Computed values

Within r2SCAN, cubic Ba<sub>2</sub>O<sub>6</sub>TaZr [Fm-3m, #225] is found to have a formation energy per atom of -3.38 eV atom⁻¹.
the tetragonal Hf<sub>2</sub>Ni<sub>2</sub>Sn(100) surface [P4<sub>2</sub>/mnm, #136] (14.0 Å thick film) was studied in r2SCAN+rVV10 (remark: doubtful: it includes the strain energy of another functional's geometry), where its specific surface energy equals 2.32 J/m².